formula & space group & case & method & remark & result \\
\hline
otherwise clean InN(10-10) & - & reaction Ga(C2H5)3(g) + NH2* → NH(Ga(C2H5)2)* + C2H6(g) (exchange with a surface group; the two bonds swap partners) at a surface In atom, a neighbouring N bears H, 1.61 nm² cell & HSE06-D3(BJ)//r2SCAN+rVV10 & not checked against measurements; a higher saddle may lie on the way; other bonds change too; the surface rearranged as it relaxed & activation barrier (from an intermediate) 2.96 eV; transition-state energy (relative to the separated reactants) -0.16 eV; reverse barrier (from an intermediate) 1.99 eV; overall barrier (largest rise from any state to a later one, desorption included) 3.06 eV \\
pre-reactive complex for the protonolysis reaction ScBrF₂ + HF → ScF₃ + HBr in the gas phase & - & singlet & PBE0-D3(BJ)//ωB97X-D3(BJ) & not checked against measurements & enthalpy at 298 K relative to the separated reactants -78.8 kJ/mol \\
otherwise clean GaAs(001)-c(4×4)α & - & reaction Cl* + H* → HCl(g) (recombinative desorption) at the two atoms of one dimer (Ga-Cl and As-H), the dimer is the middle one of its block, 1.28 nm² cell & r2SCAN+rVV10 & - & Cl-H distance at the transition state (a bond that the reaction forms) 1.61 Å; As-H distance at the transition state (a bond that the reaction breaks) 1.78 Å; Ga-Cl distance at the transition state (a bond that the reaction breaks) 2.43 Å; lower bound on the transition state's imaginary frequency 663 cm-1 \\
surface reaction CH₃CH₂OH_ads → CH₃CHOH_ads + H_ads on Ru(0001) with 11.8 × 10¹⁴ cm⁻² of preadsorbed F & - & 1.02 nm² cell & rev-vdW-DF2 & not checked against measurements; includes a transfer of charge that depends on the cell, and is probably overstated & reaction energy (each species adsorbed separately) 0.39 eV \\
initially bare Si(100), with buckled dimers (p(2×2)), after adding 13.5 F per nm² & - & one impact of a neutral 5 eV F atom, incident along the normal, aimed at a point 0.1 Å from the highest Si atom, on a line that passes 1.30 Å from F 0.8 Å above the top and 1.50 Å from F 0.6 Å above the top, slab at 0 K, depths below the host's highest atom, negative above it & r2SCAN molecular dynamics & one trajectory, not a mean & distance from the projectile to its nearest atom (at 1.2 fs) 2.86 Å; distance from the projectile to its nearest atom (at 9.8 fs) 2.33 Å; distance from the projectile to its nearest atom (at 18.3 fs) 1.90 Å; distance from the projectile to its nearest atom (at 28.9 fs) 1.33 Å; distance from the projectile to its nearest atom (at 30.4 fs) 1.31 Å; distance from the projectile to its nearest atom (at 41.3 fs) 1.95 Å \\
ordered Hf₀.₅Zr₀.₅O₂ & Pc & H-Ta pair (Hᵢ–Ta_Hf), polar orthorhombic phase, Hf and Zr in alternate (001) planes, charge +1, spin 1/2, about C1 symmetry, nucleus: O with 1 Ta at 2.05 Å, 1 Zr at 2.15 Å, 1 Hf at 2.17 Å and 1 H at 2.18 Å, 2.05 Å from the atom with the most spin & PBEsol on HSE06 geometries & this charge is never the stable one & isotropic ¹⁷O hyperfine coupling a 3.89 MHz; axial ¹⁷O hyperfine coupling b (A∥ = a + 2b) -3.04 MHz; quadrupole coupling eQVzz/h of ¹⁷O 2.16 MHz; net spin on the atom (in its Voronoi cell) 0.035 electrons \\
bixbyite In₂O₃ & - & Ga-C pair (Ga_In–C_O), charge +3, spin 1/2, on the In site with 6 O at a mean 2.19 Å, about C1 symmetry, nucleus: In with 5 O at 2.08 to 2.19 Å, 4.11 Å from the atom with the most spin & r2SCAN on HSE06 geometries & probably depends on the cell's size & quadrupole coupling eQVzz/h of ¹¹⁵In -176 MHz; net spin on the atom (in its Voronoi cell) 0.062 electrons \\
HfO₂ (polar orthorhombic Pca2₁) doped with Ho on 6.25% of the cation sublattice and charge-balanced by vacancies on 1.56% of O sites & - & stress-free, one quasi-random Hf30Ho2O63 cell & r2SCAN+rVV10 & - & mean Born effective charge of Ho 3.94 e; mean Born effective charge of Hf 5.17 e; mean Born effective charge of O -2.59 e \\
amorphous In-Ga-Zn-O (In:Ga:Zn = 2:3:1) & - & Ga atom (with a share of the trapped electrons; neighbours O at 1.88, 1.91 and 1.95 Å; nearest metal In at 2.65 Å; 1.81 Å from the defect) at an O vacancy (charge 0; the missing O was bonded to 1 In and 2 Ga; nearest metals In at 1.3 Å, Ga at 1.8 Å, Ga at 2.4 Å, In at 3.3 Å and Zn at 3.5 Å) & LAK ΔSCF on r2SCAN geometries & not checked against measurements; a learned potential made the glass & core-level Ga 2p binding-energy shift (relative to its element's mean in the defect-free film) -0.45 eV \\
a free-standing (001) film of 3 cation layers cut from β (C2/m) Ga2O3 & - & indexed on a 12.2 × 3.0 × 5.8 Å cell, bare & r2SCAN on r2SCAN+rVV10 geometries & not checked against measurements; it may have no barrier to the lower form; only metastable & magnitude of the difference between its faces' vacuum levels 0.39 eV \\
Re & P6₃/mmc & unsupported (0001) film with a thickness of 0.45 nm, made, 2 atomic layers & PBEsol on rescaled r2SCAN geometries & this method missed its lab check on elements' work functions & work function 4.92 eV \\
interstitial Na near the interface of SiO2 on Si3N4 & - & 4.4 Å into the amorphous Si3N4 from interface 2, bonded to 4 N at charge +1, bonded to 4 N at charge -1 & DFT-HSE06 & one site in one model; shallow levels aren't counted & stable charge with the Fermi level at the VBM of amorphous Si3N4 1 e; stable charge with the Fermi level at the CBM of amorphous Si3N4 -1 e \\
aminated monoclinic HfO2(001), with 3.8 bridging NH2 and 3.8 bridging OH per nm² & - & reaction N-H* + AlMe3 → N-AlMe2* + CH4 (first ligand exchange), 1.06 nm² cell & r2SCAN+rVV10 & - & highest occupied level of the slab (after the step, with any gaseous product gone, relative to vacuum) -6.03 eV; lowest unoccupied level of the slab (after the step, with any gaseous product gone, relative to vacuum) -2.38 eV; change in the cell's outward dipole (after the step, with any gaseous product gone, from the surface before the step) -0.33 e Å \\
clean Ir(111) & - & band of the bend of IrH bonded to 9 Ir (the higher in wavenumber of 2 such; one mode per cell) at the reacting site after the step Pt(MeCp)Me3 → C9H15Pt* + H* (Pt(MeCp)Me3 dissociates at a C-H bond of the ring's methyl), 1.0 nm² cell & r2SCAN+rVV10 & not checked against measurements; the product may have lower forms & infrared intensity (per cell, field normal to the surface) 0.0 km/mol \\
attack of H₂O₂ on the oxidized titanium nitride surface model TiF₃-NH₂ in water that cleaves Ti–N and leaves O–O intact & - & 3 further explicit waters, etchant at 1 mol/L, a path on which the metal first binds the new group & ωB97M-V/SMD//B3LYP-D4 & this method missed its lab check; no saddle was found, so a constrained structure stands in for it; includes the metal's uptake of water; the metal may hold too few waters & Gibbs energy of the first transition state relative to the separated reactants (Ti-O forms, 25 °C) -70.8 kJ/mol \\
a-InGaZnO₄ surface at a coverage of 6.9 OH/nm² & - & band of the bend of OH bonded to Ga (one mode per cell) at the reacting site before the step O-H* + Si2Cl6 → O-Si(SiCl3)Cl2* + HCl (SiCl3 = trichlorosilyl), 1.2 nm² cell & rev-vdW-DF2 & not checked against measurements; one small patch, and a learned potential made the glass & infrared intensity (per cell, field normal to the surface) 13 km/mol \\
HBr adsorption complex on OH-covered amorphous Ta₂O₅, with 4.7 OH groups/nm² & - & coverage 0.79 per nm², reacted: split into Br (on Ta) and H (on O), 1 Br-H bond opened & ωB97M-V//r2SCAN+rVV10 & not checked against measurements; one small patch, and a learned potential made the glass; the surface is metastable, as it has a lower form; other products may be lower & reactive adsorption energy from the gas (negative if exothermic) -1.43 eV \\
amorphous HfO2 on amorphous InGaZn4O7 & - & O atom (bonded to 3 Zn at 1.97 to 2.00 Å and 1 In at 2.27 Å; 4.6 Å from the defect's centre; 3.3 Å into the amorphous InGaZn4O7 from the interface) at an O vacancy with added N (charge +1; 0.2 Å into the amorphous HfO2 from the interface) in a stack & r2SCAN ΔSCF on HSE06 geometries & atoms' shifts narrowly missed their lab check; one small model of the interface & core-level O 1s binding-energy shift (relative to the same atom without the defect) 0.09 eV \\
W₂N & I4₁/amd & freestanding NW (wire axis ∥ [100], D = 0.46 nm), 6 atoms per repeat, as W4N2 & RPBE on rescaled r2SCAN geometries & run without spin, though it may be magnetic & density of states at the Fermi level 1.01 states/(eV atom) \\
amorphous Ga-Zn oxide (Ga:Zn = 5:1) & - & Ga atom (neighbours O at 1.81, 1.85, 1.85 and 1.94 Å; nearest metal Ga at 2.83 Å; 2.6 Å from the defect) at interstitial H (charge +1; as a hydroxyl; nearest metals Ga at 2.5 Å, Ga at 2.6 Å, Ga at 3.1 Å, Ga at 3.4 Å and Ga at 3.5 Å) & DFT-r2SCAN & such values missed their lab check; a learned potential made the glass & quadrupole coupling C_Q of ⁷¹Ga -24.1 MHz; field-gradient asymmetry η 0.64 \\
hydroxylated wz-ZnO(0001) with 5.6 bridging OH per nm² & - & etch step *Zn + *OH + HF(g) + H2O(g) → *Zn-F + H2O(g) + H2O(g) (HF turning OH into H2O, with H2O as the proton's relay), 1.08 nm² cell & r2SCAN+rVV10 & not checked against measurements; a higher saddle may lie on the way; other bonds change too; the polar slab has an unscreened field; the saddle covers only a later part of the step; the saddle covers only part of the step & reverse barrier (from the adsorbed products) 0.50 eV \\
OH-terminated 4H-SiC(0001) (one OH per surface Si) & - & reaction O-H* + Ti(NMe2)4 → O-Ti(NMe2)3* + HNMe2 (first ligand exchange), 0.98 nm² cell & r2SCAN+rVV10 & on the hexagonally stacked one of this polytype's two terraces & zero-point correction to the activation barrier (from the adsorbed state) -0.09 eV; zero-point correction to the transition-state energy (relative to the separated reactants) -0.08 eV; zero-point correction to the adsorption energy before reaction 0.01 eV; zero-point correction to the reaction energy (from the separated reactants to the separated products) 0.00 eV \\
aqueous cleavage of the Si-O bond of Si(OH)-O at a bridgehead of the cage Si(OSiH2O)3SiH (a cluster model of SiO2) by water & - & 3 further explicit waters, in pure water, an alternative to the lowest path found, associative path & PBE0-D3(BJ)/SMD//B3LYP-D4 & this method missed its lab check; rough, as a constrained structure stands in for a saddle & Gibbs energy barrier at 25 °C (largest rise from the reactants or any minimum reached first) 93.0 kJ/mol \\
single Au adatom at a densely packed step edge of Al(100) & - & - & DFT-PBEsol & - & energy at the step's foot relative to the terrace -0.209 eV \\